DFT results

LAK run on barium tellurate in P2₁/c, no. 14, (001) facet, 13.5 Å thick finished: calculated minimum direct band gap = 3.283 eV
hybrid DFT (HSE06) run on Zn₂BeMgO₄ in I4̄2m, no. 121, (100) facet, 4.4 Å thick finished: calculated minimum direct band gap = 1.567 eV
DFT-PBEsol run on Au₂TlRbI₄ in I222, no. 23, (001) facet, 8.7 Å thick finished: calculated minimum direct band gap = 2.505 eV
hybrid DFT (HSE06) run on Li3CuCl4 in R3m, (11-20) surface, 7.6 Å film finished: calculated minimum direct band gap = 4.210 eV
HISS run on CdPb₂SeTe₂ in P3m1, no. 156 finished: calculated minimum direct band gap = 1.371 eV
HSE06+D3 run on SbSe2 in C2/m, sheet, 2 layers finished: calculated minimum direct band gap = 1.903 eV, directional harmonic mean hole mass ⟨1/mh*⟩⁻¹ = 0.322 m₀
DFT-PBEsol run on ordered BaS₀.₂Se₀.₈ in Immm, no. 71, (100) facet, 6.9 Å thick finished: calculated minimum direct band gap = 1.080 eV
hybrid DFT (HSE06) run on Rb4SeTe in R-3m, (11-20) surface, 5.8 Å film finished: calculated minimum direct band gap = 2.300 eV
hybrid DFT (HSE06) run on CaYSe2F in P4/nmm, (100) surface, 4.0 Å film finished: calculated minimum direct band gap = 2.913 eV
r2SCAN+SOC run on SnHfS₃Se in Imm2, no. 44, (110) facet, 10.4 Å thick finished: calculated minimum direct band gap = 1.198 eV
HISS run on Sr₂SbSnP in P2₁/m, no. 11, (010) facet, 4.4 Å thick finished: calculated minimum direct band gap = 1.215 eV
DFT-PBEsol run on Cu2GeS2Se in Imm2, (010) surface, 5.6 Å film finished: calculated minimum direct band gap = 0.353 eV